With transition-state theory on r2SCAN+rVV10 (no better than guessing on published processes), we obtain for the initial uptake of HfCl4 after the inhibitor bis(dimethylamino)dimethylsilane (100 Pa; a layer with a one-molecule gap in each cell wherever it stays, which leaves Co(0001) with none) on pair of bare Co(0001) and, as its reference, amorphous SiO₂ with 4.1 OH/nm² (precursor gas at 10 Pa) (remark: this method missed its lab check on sticking probabilities; first steps on ideal surfaces, not a film's selectivity; one patch of a glass that a learned potential made; the slab has a lower form; this approach missed its lab check on selectivity; uptake on Co(0001) may be too high; uptake on SiO2 may be too high) a base-10 logarithm of the uptake rate on Co(0001) relative to SiO₂ at 150 °C of 0.1, a base-10 logarithm of the uptake rate on Co(0001) relative to SiO₂ at 250 °C of 0.5 and a base-10 logarithm of the uptake rate on Co(0001) relative to SiO₂ at 350 °C of 1.1.